First-principles data

We ran LAK on a neutral Po-on-Be antisite in zinc-blende BePo [F-43m] (32-atom cell, Po-rich) (remark: doubtful: it includes the strain energy of another functional's geometry) and found that its formation energy is 3.40 eV.
When Rb3HCl2 [P-3m1] is calculated with r²SCAN, the volume is 33.4 Å³/atom.
When the (110) surface of MgNi2Ga [P4/mmm] (8.3 Å film) is calculated with DFT-LDA (remark: doubtful: it includes the strain energy of another functional's geometry), the surface energy is 1.43 J/m2.
When the (100) surface plane of trititanium aluminide [#139] (5.9 Å thick film) is calculated with GGA-PBEsol, the density of states within about 0.2 eV of the Fermi level is 1.473 states/eV per atom.
We ran SevenNet-l3i5 (machine-learned potential) on PbZrSe3 (lead zirconium selenide) [#62] and found that its formation energy is -1.01 eV/atom.
When the (100) surface plane of KCeSe4 (potassium cerium selenide) [#125] (9.4 Å thick film) is calculated with GGA-PBEsol, the work function is 3.82 eV.
We ran GGA-PBEsol on the (101) surface of Ti4CoSn [P4/mcc] (6.0 Å film) and found that its work function is 4.03 eV.
We ran r²SCAN on the (100) surface of Ca6Mg5Al [Immm] (8.2 Å film) and found that its surface energy is 0.66 J/m2.
When the (10-10) surface of Y3IrNi2Al3 [P-62m] (18.1 Å film) is calculated with HSE, the theoretical band gap is 0.00 eV.
We ran r2SCAN+rVV10 on the (010) surface of Cd3Zn2Se2Te3 [Imm2] (8.7 Å film) and found that its theoretical band gap is 1.59 eV.
When the Fe-Co-Pt compound Fe3CoPt4 [#123] is calculated with WC, the density of states within about 0.2 eV of the Fermi level is 0.800 states/eV per atom, the spin polarisation near the Fermi level is -54.11 % and the largest spin moment on one atom is 2.965 μB.
We ran r2SCAN+rVV10 on the (100) surface plane of D023 MgAg3 (8.1 Å thick film) (remark: doubtful: it includes the strain energy of another functional's geometry) and found that its surface energy is 1.25 J/m2.